Calculated properties

| crystal | symmetry | theory | calculated E_g (with SOC) [eV] |
|---|---|---|---|
| Y7SbSe5 | Cmcm | r2SCAN+rVV10 | 0.00 |